compound, symmetry, system, measured, functional, result
Ge2Si5C, Pmm2, -, -, r²SCAN, density of states within about 0.4 eV of the Fermi level 0.043 states/eV per atom
AuYGe, No. 36, "substitutional Zr on the Y site, 1 of 8 replaced", -, GGA-PBE, density of states within about 0.4 eV of the Fermi level 0.292 states/eV per atom
A15 IrMo3, -, "substitutional Pt on the Ir site, 25% Pt doping", -, MS2, density of states within about 0.4 eV of the Fermi level 1.079 states/eV per atom
PtTi7Si8, No. 6, "substitutional As on the Si site (site 1 of 8), 1 of 16 replaced", -, GGA-PBE, density of states within about 0.4 eV of the Fermi level 0.581 states/eV per atom
Mo (molybdenum), No. 229, -, -, GGA-PBEsol, density of states within about 0.4 eV of the Fermi level 0.682 states/eV per atom
MoTiS4, No. 160, "substitutional P on the S site (site 2 of 4), 1 of 16 replaced", -, DFT-LDA, density of states within about 0.4 eV of the Fermi level 0.275 states/eV per atom
alpha-SnO, P4/nmm, "neutral H interstitial, under -0.75% of biaxial strain in the (001) plane, 32-atom cell", -, DFT-LDA, density of states within about 0.4 eV of the Fermi level 0.073 states/eV per atom
Ni3CoSi8, No. 65, "substitutional Ge on the Si site (next to 2 Co, 2 Ni and 6 Si), 1 of 16 replaced", -, GGA-PBEsol, density of states within about 0.4 eV of the Fermi level 0.222 states/eV per atom
MoTi2CN2, No. 187, -, -, GGA-PBEsol, density of states within about 0.4 eV of the Fermi level 0.567 states/eV per atom
SnNi3, No. 59, "neutral vacancy on the Ni sublattice (site 1 of 2), periodic cell with 32 atoms", -, GGA-PBEsol, density of states within about 0.4 eV of the Fermi level 0.805 states/eV per atom
Si4Ge3Sn, No. 156, -, -, r²SCAN, density of states within about 0.4 eV of the Fermi level 0.062 states/eV per atom
Sn5CuO6, No. 99, "substitutional N on the O site (site 1 of 3), 16.7% N doping", -, DFT-LDA, density of states within about 0.4 eV of the Fermi level 0.199 states/eV per atom
fcc platinum, -, "Co on a lattice site, 1 of 27 replaced", -, DFT-LDA, density of states within about 0.4 eV of the Fermi level 1.524 states/eV per atom; spin polarisation near the Fermi level -8.37 %; net spin moment of the cell 3.447 μB; largest spin moment on one atom 2.057 μB
LaYB4C4, P4/m, "neutral La-on-Y antisite, 40-atom cell", -, r²SCAN, density of states within about 0.4 eV of the Fermi level 0.177 states/eV per atom
bcc iron, -, -, "ordered moment 2.18 μB (for Fe, spin moment, 3d plus 4s, neutron diffraction)", DFT-LDA, density of states within about 0.4 eV of the Fermi level 1.065 states/eV per atom; spin polarisation near the Fermi level 30.13 %; largest spin moment on one atom 2.039 μB
ZnIrHfCa, No. 216, "neutral Zn antisite on the Hf site, periodic cell with 32 atoms", -, DFT-LDA, density of states within about 0.4 eV of the Fermi level 0.558 states/eV per atom
Hf2ZrAl, Pmm2, -, -, GGA-PBEsol, density of states within about 0.4 eV of the Fermi level 0.921 states/eV per atom; energy of mixing from HfZr and HfAl in the P-6m2 structure -54.13 meV/atom
Si4Ge3C, No. 215, -, -, SCAN, density of states within about 0.4 eV of the Fermi level 0.058 states/eV per atom; energy of mixing from SiGe and SiC in the F-43m structure 279.1 meV/atom
TiN, I4/mmm, -, -, GGA-PBE, density of states within about 0.4 eV of the Fermi level 0.407 states/eV per atom
Ta2Si (ditantalum silicide), No. 140, "neutral vacancy on the Ta sublattice, periodic cell with 24 atoms", -, GGA-PBEsol, density of states within about 0.4 eV of the Fermi level 0.581 states/eV per atom
Al2Ga4N3P3, No. 8, "substitutional C on the N site (site 2 of 3), 16.7% C doping", -, revTPSS, density of states within about 0.4 eV of the Fermi level 0.112 states/eV per atom
ZrNbN2, P-6m2, "O substituting for N, 1 in 18", -, GGA-PBE, density of states within about 0.4 eV of the Fermi level 0.385 states/eV per atom
CuO (cupric oxide), No. 131, -, -, LDA (VWN), density of states within about 0.4 eV of the Fermi level 0.577 states/eV per atom
RuB2 (ruthenium diboride), No. 59, "neutral vacancy on the Ru sublattice, periodic cell with 24 atoms", -, GGA-PBEsol, density of states within about 0.4 eV of the Fermi level 0.265 states/eV per atom